Simulation summary

crystal  case  method  remark  quadrupole coupling C_Q of ¹⁷O [MHz]  field-gradient asymmetry η
InGaZnO4 (amorphous, quench rate = 3 K/ps)  O atom (bonded to 1 In and 2 Ga; 2.60 Å from the defect) at interstitial H (charge -1; as H on metal; nearest metals In at 1.8 Å, Ga at 2.1 Å, Ga at 2.6 Å, Ga at 2.8 Å and Ga at 2.8 Å)  r2SCAN  such values missed their lab check; a learned potential made the glass; usually not the lowest form at this charge; includes a lasting rearrangement of the glass  -3.95  0.62